Computed values

Calculations on the 3C polytype of SiC (F-43m) with nitrogen substituting for 3.7% of the carbon at a dopant density of 1.8×10²¹ cm⁻³ (periodic array of neutral dopants, at the undoped r2SCAN lattice, no spin-orbit coupling) with LAK on r²SCAN geometries (remark: not checked against measurements) yield a relative band velocity at E_F (doped/undoped, with the dopant-array band-folding correction) of 0.99, a Fermi-surface spectral weight of the unfolded band of 95 %, a N-derived fraction of the band at the Fermi level E_F of 2.8 % and a wavefunction weight of the undoped band on the replaced atom at k_F of 1.1 %. Calculations on Ca-doped ZnO (P63mc, 2.78% of Zn sites substituted, 1.2×10²¹ cm⁻³) (periodic array of neutral dopants, at the undoped r2SCAN lattice, no spin-orbit coupling) with r2SCAN (remark: not checked against measurements) yield a ratio of doped to pristine conduction band velocity where E_F would lie with one electron per dopant, corrected for the array's zone folding of 1, a spectral weight of the unfolded conduction band at the hypothetical E_F for n = N_dopant of 97 %, a Ca character of the conduction band at the Fermi level corresponding to one electron per dopant of 0.4 % and a wavefunction weight of the undoped conduction band on the replaced atom, at the nominal Fermi level for one electron per impurity atom of 1.2 %. With LAK on r²SCAN geometries, we obtain for ZnO (P63mc) with Ga on 2.78% of the Zn sites (1.2×10²¹ cm⁻³) (periodic array of neutral dopants, at the undoped r2SCAN lattice, no spin-orbit coupling) (remark: not checked against measurements) a relative band velocity at E_F (doped/undoped, with the dopant-array band-folding correction) of 1, a Fermi-surface spectral weight of the unfolded band of 98 %, a Ga-derived fraction of the band at the Fermi level E_F of 2.2 % and a wavefunction weight of the undoped band on the replaced atom at k_F of 1.2 %. With HSE06 on r²SCAN geometries, we obtain for the 3C polytype of SiC (F-43m) with tin substituting for 3.12% of the silicon at a dopant density of 1.5×10²¹ cm⁻³ (periodic array of neutral dopants, at the undoped r2SCAN lattice, no spin-orbit coupling) (remark: not checked against measurements) a ratio of doped to pristine conduction band velocity where E_F would lie with one electron per dopant, corrected for the array's zone folding of 0.99, a spectral weight of the unfolded conduction band at the hypothetical E_F for n = N_dopant of 97 %, a Sn character of the conduction band at the Fermi level corresponding to one electron per dopant of 3.2 % and a wavefunction weight of the undoped conduction band on the replaced atom, at the nominal Fermi level for one electron per impurity atom of 2.2 %. With HSE06 on r²SCAN geometries, we obtain for crystalline InGaZnO4 (R3m) at a substitutional Si doping level of 1.4×10²¹/cm³ (In-site fraction 11.1%) (crystal with Ga and Zn in separate layers, periodic array of neutral dopants, at the undoped r2SCAN lattice, no spin-orbit coupling) (remark: not checked against measurements) a relative band velocity at E_F (doped/undoped, with the dopant-array band-folding correction) of 1.01, a Fermi-surface spectral weight of the unfolded band of 95 %, a Si-derived fraction of the band at the Fermi level E_F of 1.1 % and a wavefunction weight of the undoped band on the replaced atom at k_F of 2.9 %. Calculations on InP (F-43m) at a substitutional O doping level of 3.1×10²⁰ cm⁻³ (P-site dopant fraction x = 1.56%) (periodic array of neutral dopants, at the undoped r2SCAN+rVV10 lattice, no spin-orbit coupling) with LAK on r²SCAN geometries (remark: not checked against measurements) yield a ratio of doped to pristine conduction band velocity where E_F would lie with one electron per dopant, corrected for the array's zone folding of 0.58, a spectral weight of the unfolded conduction band at the hypothetical E_F for n = N_dopant of 82 %, an O character of the conduction band at the Fermi level corresponding to one electron per dopant of 2.0 % and a wavefunction weight of the undoped conduction band on the replaced atom, at the nominal Fermi level for one electron per impurity atom of 0.6 %. With TASK on r²SCAN geometries, we obtain for crystalline InGaZnO4 (R3m) at a substitutional H doping level of 1.4×10²¹/cm³ (O-site fraction 2.78%) (crystal with Ga and Zn in separate layers, periodic array of neutral dopants, site beside 1 Ga and 3 Zn, at the undoped r2SCAN lattice, site symmetry m, no spin-orbit coupling) (remark: not checked against measurements) a relative band velocity at E_F (doped/undoped, with the dopant-array band-folding correction) of 0.90, a Fermi-surface spectral weight of the unfolded band of 90 %, a H-derived fraction of the band at the Fermi level E_F of 0.5 % and a wavefunction weight of the undoped band on the replaced atom at k_F of 1.1 %. Calculations on GaAs (F-43m) at a substitutional Sn doping level of 8.1×10²⁰ cm⁻³ (Ga-site dopant fraction x = 3.7%) (periodic array of neutral dopants, at the undoped r2SCAN lattice, no spin-orbit coupling) with HSE06 on r²SCAN geometries (remark: not checked against measurements) yield a relative band velocity at E_F (doped/undoped, with the dopant-array band-folding correction) of 0.99, a Fermi-surface spectral weight of the unfolded band of 89 %, a Sn-derived fraction of the band at the Fermi level E_F of 9.4 % and a wavefunction weight of the undoped band on the replaced atom at k_F of 2.3 %. With TASK on r²SCAN geometries, we obtain for GaAs (F-43m) at a substitutional Se doping level of 6.9×10²⁰ cm⁻³ (As-site dopant fraction x = 3.12%) (periodic array of neutral dopants, at the undoped r2SCAN lattice, no spin-orbit coupling) (remark: not checked against measurements) a relative band velocity at E_F (doped/undoped, with the dopant-array band-folding correction) of 0.97, a Fermi-surface spectral weight of the unfolded band of 87 %, a Se-derived fraction of the band at the Fermi level E_F of 3.7 % and a wavefunction weight of the undoped band on the replaced atom at k_F of 1.2 %. Calculations on 2H-phase WS2 (P63/mmc) with 1.56% P-for-S substitution (dopant concentration 5.7×10²⁰ cm⁻³) (bulk layered crystal, periodic array of neutral dopants, at the undoped r2SCAN+rVV10 lattice, no spin-orbit coupling) with TASK on r²SCAN+rVV10 geometries (remark: not checked against measurements) yield a relative band velocity at E_F (doped/undoped, with the dopant-array band-folding correction) of 0.95, a Fermi-surface spectral weight of the unfolded band of 80 %, a P-derived fraction of the band at the Fermi level E_F of 5.5 % and a wavefunction weight of the undoped band on the replaced atom at k_F of 0.5 %. With r2SCAN, we obtain for InGaZnO4 (R3m) with Hf on 25% of the Zn sites (3.1×10²¹ cm⁻³) (crystal with Ga and Zn in separate layers, periodic array of neutral dopants, at the undoped r2SCAN lattice, no spin-orbit coupling) (remark: not checked against measurements) a relative band velocity at E_F (doped/undoped, with the dopant-array band-folding correction) of 0.98, a Fermi-surface spectral weight of the unfolded band of 92 %, a Hf-derived fraction of the band at the Fermi level E_F of 2.5 % and a wavefunction weight of the undoped band on the replaced atom at k_F of 1.9 %. Calculations on In2O3 (Ia-3) with Nb on 6.25% of the In sites (1.9×10²¹ cm⁻³) (periodic array of neutral dopants, site beside 6 O, at the undoped r2SCAN lattice, site symmetry 2, no spin-orbit coupling) with HSE06 on r²SCAN geometries (remark: not checked against measurements; another form is close in energy, and other methods may prefer it) yield a relative band velocity at E_F (doped/undoped, with the dopant-array band-folding correction) of 0.94, a Fermi-surface spectral weight of the unfolded band of 89 %, a Nb-derived fraction of the band at the Fermi level E_F of 4.6 % and a wavefunction weight of the undoped band on the replaced atom at k_F of 3.2 %. Calculations on In2O3:Al (Ia-3, [Al] = 4.8×10²⁰ cm⁻³, 1.56% of In sites) (periodic array of neutral dopants, site beside 6 O, at the undoped r2SCAN lattice, site symmetry -3, no spin-orbit coupling) with r2SCAN (remark: not checked against measurements; another form is close in energy, and other methods may prefer it) yield a ratio of doped to pristine conduction band velocity where E_F would lie with one electron per dopant, corrected for the array's zone folding of 0.99, a spectral weight of the unfolded conduction band at the hypothetical E_F for n = N_dopant of 99 %, an Al character of the conduction band at the Fermi level corresponding to one electron per dopant of 0.2 % and a wavefunction weight of the undoped conduction band on the replaced atom, at the nominal Fermi level for one electron per impurity atom of 0.9 %. With HSE06 on r²SCAN geometries, we obtain for As-doped Ge (Fd-3m, 8.1×10²⁰ cm⁻³, 1.85 at.% substitutional As) (periodic array of neutral dopants, at the undoped r2SCAN lattice, no spin-orbit coupling, conduction band edge taken at L) (remark: not checked against measurements) a relative band velocity at E_F (doped/undoped, with the dopant-array band-folding correction) of 0.99, a Fermi-surface spectral weight of the unfolded band of 90 %, an As-derived fraction of the band at the Fermi level E_F of 6.8 % and a wavefunction weight of the undoped band on the replaced atom at k_F of 1.9 %. With TASK on r²SCAN geometries, we obtain for β-Ga2O3 (C2/m) with 5.56% Cl occupancy of the O sublattice (N_Cl = 3.2×10²¹ cm⁻³) (periodic array of neutral dopants, site beside 3 Ga (1 of them tetrahedral), at the undoped r2SCAN lattice, no spin-orbit coupling) (remark: not checked against measurements) a relative band velocity at E_F (doped/undoped, with the dopant-array band-folding correction) of 0.92, a Fermi-surface spectral weight of the unfolded band of 83 %, a Cl-derived fraction of the band at the Fermi level E_F of 2.4 % and a wavefunction weight of the undoped band on the replaced atom at k_F of 3.0 %. With LAK on r²SCAN geometries, we obtain for Ga-doped Ge (Fd-3m, 6.8×10²⁰ cm⁻³, 1.56 at.% substitutional Ga) (periodic array of neutral dopants, at the undoped r2SCAN lattice, no spin-orbit coupling, conduction band edge taken at L) (remark: not checked against measurements) a relative band velocity at E_F (doped/undoped, with the dopant-array band-folding correction) of 1, a Fermi-surface spectral weight of the unfolded band of 96 %, a Ga-derived fraction of the band at the Fermi level E_F of 3.0 % and a wavefunction weight of the undoped band on the replaced atom at k_F of 1.6 %.